Simulation summary

## aqueous Ge–H oxidation of Ge(OH)₃-H with HO₂⁻ as the oxidizing agent, reactants plus 3 explicit H2O, etchant conc. 1 M, multistep oxidative route
ωB97M-V/C-PCM//B3LYP-D4 results
remark: this method missed its lab check; the change with temperature is unreliable; probably too high, as this functional overestimates saddles with a long O-O bond; ωB97M-V's barriers for Ge and SiGe are far above those from measured etch rates
log₁₀(k_TST/s⁻¹) per bond (80 °C, [etchant] = 1 M): -1.3

## reaction of Si(NH₂)₂F-NHSiH₃ (SiN cluster model) with liquid water to break the Si-N bond, neat H₂O, associative path, 3 added explicit H₂O
DLPNO-CCSD(T)/CBS//B3LYP-D4 plus ωB97M-V/SMD solvation results
remark: this method missed its lab check; the change with temperature is unreliable; ωB97M-V's Si-N barriers are far below those from measured etch rates
log10 of the reaction rate per bond in 1/s from the Eyring equation for pure water at 80 °C: 0.1
log10 of the reaction rate per bond in 1/s from the Eyring equation for pure water at 160 °C: 0.4

## aqueous Ge(GeH₃)(SiH₃)(OH)-SiH₃ + HF reaction (Ge–Si cleavage, SiGe cluster model), 3 additional explicit water molecules, 1 M etchant, direct pathway without adduct formation
ωB97M-V/C-PCM//B3LYP-D4 results
remark: this method missed its lab check; the change with temperature is unreliable; ωB97M-V's barriers for Ge and SiGe are far above those from measured etch rates
log₁₀(k_TST/s⁻¹) per bond (80 °C, [etchant] = 1 M): -13.2

## oxidation of the Si-Si linkage in SiH₂(OH)-Si(SiH₃)₃ (a molecular model of silicon) in aqueous media with H₂O₂ as the oxidant, reactants plus 3 explicit H2O, etchant conc. 1 M, multistep oxidative route
r²SCAN-D4/SMD//B3LYP-D4 results
remark: this method missed its lab check; the change with temperature is unreliable
log₁₀(k_TST/s⁻¹) per bond (80 °C, [etchant] = 1 M): 2.8

## aqueous cleavage of the Si-P bond of SiH2(OH)-PH2 (a cluster model of phosphorus-doped silicon) by water, neat H₂O, associative path, 3 added explicit H₂O
ωB97M-V/C-PCM//B3LYP-D4 results
remark: this method missed its lab check; the change with temperature is unreliable
log10 of the reaction rate per bond in 1/s from the Eyring equation for pure water at 80 °C: -4.2
log10 of the reaction rate per bond in 1/s from the Eyring equation for pure water at 160 °C: -2.4

## the aqueous cleavage of the Si-O bond of Si(CH3)(OH)2-OSiH3 (a cluster model of a low-k organosilicate) by HF with H3PO4, 3 further explicit waters, etchant at 1 mol/L, its parts already together, associative path
ωB97M-V/C-PCM//B3LYP-D4 results
remark: this method missed its lab check; the change with temperature is unreliable
log10 k (Eyring, per bond, k in s⁻¹, 80 °C, 1 M preassociated etchant): -1.4
log10 k (Eyring, per bond, k in s⁻¹, 160 °C, 1 M preassociated etchant): -0.9

## the aqueous cleavage of the Si-O bond of Si(CH2SiH3)(OH)2-OSiH3 (a cluster model of a low-k film or a silane's monolayer) by water, 3 further explicit waters, in pure water, associative path
r²SCAN-D4/SMD//B3LYP-D4 results
remark: this method missed its lab check; the change with temperature is unreliable
log10 of the reaction rate per bond in 1/s from the Eyring equation for pure water at 80 °C: -1.7
log10 of the reaction rate per bond in 1/s from the Eyring equation for pure water at 160 °C: -0.9

## the aqueous cleavage of the Si-O bond of Si(OH)2F-OSi(OH)3 (a cluster model of SiO2) by water (helped by F⁻), 3 further explicit waters, etchant at 1 mol/L, associative path
PBE0-D3(BJ)/SMD//B3LYP-D4 results
remark: this method missed its lab check; the change with temperature is unreliable
log₁₀(k_TST/s⁻¹) per bond (80 °C, [etchant] = 1 M): 2.9

## the aqueous cleavage of the Sb-O bond of Sb(OH)2-OSb(OH)2 (a cluster model of the native oxide of a III-V compound of Sb) by HCl, 3 further explicit waters, etchant at 1 mol/L, its parts already together, associative path
ωB97M-V/C-PCM//B3LYP-D4 results
remark: this method missed its lab check; the change with temperature is unreliable
log10 k (Eyring, per bond, k in s⁻¹, 80 °C, 1 M preassociated etchant): 7.9

## Si–Si scission by H2O(l) at Si(OH)F-Si in a Si(100) cluster model (edge site, H-terminated Si10 cage), direct pathway with no adduct intermediate, in pure water, 3 extra water molecules treated explicitly
r²SCAN-D4/SMD//B3LYP-D4 results
remark: this method missed its lab check; the change with temperature is unreliable
log10 of the reaction rate per bond in 1/s from the Eyring equation for pure water at 80 °C: 1.3
log10 of the reaction rate per bond in 1/s from the Eyring equation for pure water at 160 °C: 1.8

## the aqueous cleavage of the Si-N bond of SiF3-N(SiH3)2 (a cluster model of silicon nitride) by HF, 3 further explicit waters, etchant at 1 mol/L, associative path
LC-ωPBE-D3(BJ)/SMD//B3LYP-D4 results
remark: this method missed its lab check; the change with temperature is unreliable; ωB97M-V's Si-N barriers are far below those from measured etch rates
log₁₀(k_TST/s⁻¹) per bond (80 °C, [etchant] = 1 M): 6.1

## Si–Si bond cleavage by water in the Si cluster model Si(SiH₃)₂F-SiH₃ in the aqueous phase, neat H₂O, associative path, 3 added explicit H₂O
r²SCAN-D4/SMD//B3LYP-D4 results
remark: this method missed its lab check; the change with temperature is unreliable
log10 of the reaction rate per bond in 1/s from the Eyring equation for pure water at 80 °C: -2.8
log10 of the reaction rate per bond in 1/s from the Eyring equation for pure water at 160 °C: -1.3

## aqueous-phase silicon–nitrogen bond scission by two HF in silicon nitride modeled as the Si(NHSiH₃)₂F-NHSiH₃ cluster, 3 more waters included explicitly, 1 mol dm⁻³ etchant with its components already associated, proceeds associatively
LC-ωPBE-D3(BJ)/SMD//B3LYP-D4 results
remark: this method missed its lab check; the change with temperature is unreliable; ωB97M-V's Si-N barriers are far below those from measured etch rates
log10 k (Eyring, per bond, k in s⁻¹, 80 °C, 1 M preassociated etchant): 3.9

## Si–Si bond breaking by HCl attack on Si(OH)₃-SiH₃ in water (cluster model for Si), extra explicit H2O: 3, etchant: 1 mol/L, preassociated, pathway: direct, no adduct
ωB97M-V/C-PCM//B3LYP-D4 results
remark: this method missed its lab check; the change with temperature is unreliable
log10 k (Eyring, per bond, k in s⁻¹, 80 °C, 1 M preassociated etchant): -7.1

## the aqueous cleavage of the Si-O bond of SiF3-OPO(OH)2 (a cluster model of phosphosilicate glass) by acid hydrolysis with H3O⁺, 3 further explicit waters, etchant at 1 mol/L, associative path
LC-ωPBE-D3(BJ)/SMD//B3LYP-D4 results
remark: this method missed its lab check; the change with temperature is unreliable; probably too high, as the hydronium must stay beside the bond
log₁₀(k_TST/s⁻¹) per bond (80 °C, [etchant] = 1 M): 6.7
log₁₀(k_TST/s⁻¹) per bond (160 °C, [etchant] = 1 M): 5.8

## acid hydrolysis of the Si–C bond in SiF₃-CH(SiH₃)₂ (a cluster model of SiC or SiCO) by H₃O⁺ in aqueous solution, plus 3 explicit H2O, etchant conc. 1 M, proceeding associatively
LC-ωPBE-D3(BJ)/SMD//B3LYP-D4 results
remark: this method missed its lab check; the change with temperature is unreliable; probably too high, as the hydronium must stay beside the bond
log₁₀(k_TST/s⁻¹) per bond (80 °C, [etchant] = 1 M): -16.5
log₁₀(k_TST/s⁻¹) per bond (160 °C, [etchant] = 1 M): -13.2